When Be3CuO4 (beryllium copper oxide) (Amm2) is calculated with GGA-PBE, the ρ is 3.792 g cm⁻³, the mean nearest-neighbor separation is 1.668 angstrom, the lattice parameter along the a axis is 2.753 angstrom, the b-axis length is 6.713 angstrom, the lattice parameter c is 7.325 angstrom and the avg. NN distance at the Cu site (4 neighbors) is 1.930 angstrom.
We ran GGA-PBEsol on BaSrZrSnO6 (F-43m) (biaxial ε∥ = +1.2%, (001) plane) and found that its ρ is 6.174 g cm⁻³, its mean nearest-neighbor separation is 2.235 angstrom, its minimum first-shell distance around O is 2.040 angstrom, its distance from oxygen to the furthest atom in its first coordination sphere is 2.092 angstrom and its strain component in the direction normal to (001) is -0.655 %.